Simulation summary

Task: estimate the mTASK result for the (110) surface of Y3Pt2Ga4 (space group C2/m) (7.9 Å film).
Answer: density of states within about 0.2 eV of the Fermi level 0.461 states/eV per atom

Q: What does r²SCAN give for the (001) surface of Sr5Sn2 (space group C2/c) (12.6 Å film)?
A: The density of states within about 0.2 eV of the Fermi level is 0.731 states/eV per atom.

Q: What does HSE give for the (11-20) surface of Sc4Pd2NiZn (space group R-3m) (6.9 Å film)?
A: The density of states within about 0.2 eV of the Fermi level is 0.521 states/eV per atom.

Task: estimate the HSE result for intermetallic Fe5Pt4Pd (space group P2/m, no. 10).
Answer: density of states within about 0.2 eV of the Fermi level 0.398 states/eV per atom, spin polarisation near the Fermi level -44.31 % and largest spin moment on one atom 3.433 μB

Q: What does MS0 give for a 2D form of VPdTe4 (vanadium palladium telluride) (space group Cm, no. 8) (1 layer thick)?
A: The density of states within about 0.2 eV of the Fermi level is 0.316 states/eV per atom, the spin polarisation near the Fermi level is -10.31 % and the largest spin moment on one atom is 1.455 μB.

Task: estimate the r²SCAN result for the (100) face of LaRhNiSi2 (lanthanum rhodium nickel silicide) (space group I-4m2, no. 119) (6.1 Å thick film).
Answer: density of states within about 0.2 eV of the Fermi level 0.616 states/eV per atom

Q: What does rev-vdW-DF2 give for a (110)-oriented intermetallic AuCu surface (space group I4_1/amd, no. 141) (12.0 Å thick film)?
A: The density of states within about 0.2 eV of the Fermi level is 0.291 states/eV per atom.

Task: estimate the GGA-PBEsol result for a (11-20)-oriented Ti2GeN surface (space group R-3m, no. 166) (6.0 Å thick film).
Answer: density of states within about 0.2 eV of the Fermi level 0.618 states/eV per atom